{"formula": "sodium hexatitanate", "sg": "C2/m, monoclinic", "xc": "r²SCAN", "shear modulus [GPa]": 39, "Young's modulus [GPa]": 106}
{"formula": "CaNiIn2", "sg": "Cmcm, orthorhombic", "case": "(010) slab, non-spin-polarized", "xc": "r²SCAN", "surface energy [J/m²]": 0.77}
{"formula": "TiAl8C7", "sg": "R-3m, rhombohedral", "case": "start: HSE06", "xc": "G0W0@HSE06", "least direct gap by G0W0 from HSE06 [eV]": 1.06, "excess of the least direct gap over the band gap by G0W0 from HSE06 [eV]": 0.58}
{"formula": "CuAl2-type iron distannide", "xc": "BEEF-vdW", "largest atomic moment [μB]": 2.13, "magnetisation [T]": 0.00, "size of the spin polarisation at Fermi level [%]": 0.00, "lead of parallel spins over the best other order [meV per magnetic atom]": -49, "expt.": "ordered moment = 1.64 μB (C16 (CuAl2 type), for Fe, 5 K)"}